Crystal, Space group, Method, Result
Hf2ZrRuN4, P4mm, HISS, volume 11.2 Å³/atom
HfTeH2, "I4mm, No. 107", PBEsol on HSE06 bands + spin-orbit coupling, electron mobility at 300 K (along c) 460.7 cm²/(V s)